C dangling bond (three Si back bonds) near the interface of SiO2 with the polar faces of 4H-SiC, 0.8 Å into the 4H-SiC from interface 2, the C face, (000-1), of 4H-SiC against SiO2, total charge 0, reaction: C• + H2 → C-H + H
functional: r²SCAN
remark: one path at one site in one model; the same calculation in HSE06 missed its lab check
barrier for the forward reaction: 0.66 eV
reverse activation energy: 0.43 eV
reaction energy: 0.23 eV

near-interface Si dangling bond with two O and one Si back-bonds at SiO2 on Si(001) (model 2), 0.9 Å into the amorphous SiO2 from interface 1, total charge -1, reaction: Si-H + H in a bond of the channel → bare Si + H2
functional: r²SCAN
remark: one path at one site in one model; the bonds that change differ from those named; an end point may not be fully relaxed; the same calculation in HSE06 missed its lab check
barrier for the forward reaction: 1.14 eV
reverse activation energy: 0.26 eV
reaction energy: 0.88 eV